Computed values

* AsGa (space group F-43m), in shear on (001) along [100], other stresses relaxed: DFT (r2SCAN) distance between the Ga-As neighbours that the load stretches most (at 0% shear strain) 2.455 Å, distance between the Ga-As neighbours that the load stretches most (at 1.4% shear strain) 2.461 Å, distance between the Ga-As neighbours that the load stretches most (at 3.5% shear strain) 2.470 Å, distance between the Ga-As neighbours that the load stretches most (at 7% shear strain) 2.486 Å, distance between the Ga-As neighbours that the load stretches most (at 10.5% shear strain) 2.504 Å, distance between the Ga-As neighbours that the load stretches most (at 14% shear strain) 2.524 Å